Simulation summary

CuMoCo (space group P4/nmm, tetragonal), same cell size and shape as TiMoCu; r2SCAN; near-Fermi-level density of states (DOS, window half-width ≈ 0.2 eV): 0.756 states/eV per atom
RbKH₂F₄ (space group I422, tetragonal), under 2 GPa; PET-MAD-S 1.6 (machine-learned potential); mean atomic volume: 13.6 Å3/atom
Hf2S (space group P63/mmc), -0.75% biaxial strain in the (0001) plane; HSE06; calculated electronic band gap: 0.00 eV
HgCd₂Se₃ (space group Cc, monoclinic); r2SCAN (remark: without LO-TO splitting); ω_max(Γ): 187 cm^-1
Ca₂RbCl₅ (space group Immm, orthorhombic), under 3 GPa; r2SCAN; mean atomic volume: 24.9 Å3/atom
Zn2Si2PSb3 (space group C2); MACE-MPA-0 (machine-learned potential); mean atomic volume: 25.7 Å3/atom
Sn4Si3C (space group P3m1), +0.75% biaxial strain in the (0001) plane; HSE06; softest optical mode frequency at q = 0 (negative if unstable): 48.27 cm^-1
MgBeZn4Te6 (space group P3m1); r2SCAN; heat of formation: -0.60 eV atom⁻¹
La2Ir2Ag (space group Immm), on the lattice of La2Ir2Cu; r2SCAN; near-Fermi-level density of states (DOS, window half-width ≈ 0.2 eV): 0.639 states/eV per atom; direction-averaged Drude plasma frequency: 4.085 eV; (ρλ)_avg over directions: 14.90 10⁻¹⁶ Ω m²
AlZrSb₂ (space group Amm2, orthorhombic); PET-OMat-S (machine-learned potential); B_0: 76 GPa
V₃TaCN (space group Imm2, orthorhombic), same cell size and shape as TaMo₃CN; PBEsol (remark: doubtful); electrical resistivity at 300 K: 129.4 μΩ cm
CaNa₂KH₅ (space group Immm, orthorhombic); AM05; mean atomic volume: 17.4 Å3/atom
Cs2KMoCl6 (space group Fm-3m); HSE06; lattice parameter along the a axis: 10.92 Å; theoretical density: 3.132 g cm⁻³; mean distance to the closest neighbouring atom: 2.790 Å
ZnY₂GeN₄ (space group I4̄, tetragonal); HSE06; softest optical mode frequency at q = 0 (negative if unstable): 158.2 cm^-1
Ag₂RhZr (space group I4/mmm, tetragonal); HSE06; softest optical mode frequency at q = 0 (negative if unstable): 108.6 cm^-1
PdPt2Sb2 (space group R-3m), -1% uniaxial strain along [1-100]; optB86b-vdW; near-Fermi-level density of states (DOS, window half-width ≈ 0.2 eV): 0.372 states/eV per atom
Ti₂CN (space group Pnnm, orthorhombic); WC; near-Fermi-level density of states (DOS, window half-width ≈ 0.2 eV): 0.451 states/eV per atom
NbCo2Zn (space group Fm-3m); TM; magnetization M: 0.25 μ_B/atom
RuCrZrV (space group P4mm, tetragonal); r2SCAN (remark: doubtful); mean atomic volume: 15.2 Å3/atom
Cu₃AuPd₂ (space group P4/mmm, tetragonal); r2SCAN (remark: without LO-TO splitting); ω_max(Γ): 212 cm^-1
Pt₂FeMg (space group P4/mmm, tetragonal), ε_biax = -0.5% in the (001) plane; revTPSS; near-Fermi-level density of states (DOS, window half-width ≈ 0.2 eV): 0.483 states/eV per atom; avg. Fermi velocity v_F: 5.495 10⁵ m/s; spin polarisation near the Fermi level: -42.64 %; largest local spin magnetic moment μ_spin: 3.063 μB; energy relative to the unstrained structure: 0.666 meV per atom; average in-plane normal stress (+ tensile, − compressive): -1.290 GPa
Ra2LaFeO6 (space group Fm-3m); r2SCAN (remark: not the ground state); m_e*: 1.10 m0
AuInSn (space group F-43m); PBEsol; near-Fermi-level density of states (DOS, window half-width ≈ 0.2 eV): 0.345 states/eV per atom; avg. Fermi velocity v_F: 10.67 10⁵ m/s; polycrystalline shear modulus in the Voigt-Reuss-Hill approximation: 16.93 GPa; Hill-averaged Young's modulus: 47.23 GPa; elastic modulus C11: 99.58 GPa; elastic modulus C12: 62.77 GPa
ordered Mg₀.₅Hg₀.₅O (space group R3̄m, rhombohedral); PBEsol; calculated minimum direct energy gap: 2.375 eV
GaHg₂AgTe₄ (space group I4̄2m, tetragonal), ε_biax = +1.2% in the (001) plane; LDA; energy relative to the unstrained structure: 1.227 meV per atom; average in-plane normal stress (+ tensile, − compressive): 0.529 GPa
GaPtRh₂ (space group P4/mmm, tetragonal); r2SCAN; heat of formation: -0.36 eV atom⁻¹
BiSb3Se2Te4 (space group Pm); r2SCAN+D3(BJ) (remark: doubtful: the gap is so narrow that the bands may be inverted); directionally averaged hole effective mass (harmonic mean): 0.120 m0
AlIn₅N₃P₃ (space group P3m1, trigonal), [0001], [11̄00] shear strain component = +1.8%; r2SCAN+SOC; calculated electronic band gap: 0.00 eV
Zr2MoIn (space group P4/mmm); PBEsol (remark: without LO-TO splitting); ω_max(Γ): 222 cm^-1
Cd₂Pd (space group I4/mcm, tetragonal), same cell size and shape as PdIn₂; WC; near-Fermi-level density of states (DOS, window half-width ≈ 0.4 eV): 0.316 states/eV per atom
V₃Ta₂WC₃ (space group P3m1, trigonal); r2SCAN; electrical resistivity at 300 K: 25.2 μΩ cm
InAl2P3 (space group Imm2), +2.4% biaxial strain in the (001) plane; GFN1-xTB (tight binding); mean atomic volume: 23.4 Å3/atom